Formula, Case, Method, Remark, "Difference in vacancy-mediated diffusion activation energy from Ta self-diffusion, taken as barrier difference less vacancy binding energy [eV]"
Bi on Ta's site in amorphous Ta50Si20N30, mean over sites, RPBE on r2SCAN geometries, not checked against measurements; a learned potential made the glass; some hops end in hardly any well; some hops differ from the host atom's; only 2 sites gave a value; sites were chosen for an easy hop of the host's atom, -2.18
substitutional antimony on an tantalum site in a-Ni50Ta50, arithmetic mean over sites, PBEsol on r2SCAN geometries, the same calculation in r2SCAN missed its lab check; a learned potential made the glass; only 2 sites gave a value; sites were chosen for an easy hop of the host's atom, -0.38
substitutional gallium on an tantalum site in a-TaB2, arithmetic mean over sites, PBEsol on r2SCAN geometries, not checked against measurements; a learned potential made the glass; only 1 site gave a value; sites were chosen for an easy hop of the host's atom, -2.19
Li on Ta's site in amorphous Ta4N, mean over sites, RPBE on r2SCAN geometries, not checked against measurements; a learned potential made the glass; only 1 site gave a value; sites were chosen for an easy hop of the host's atom, -1.09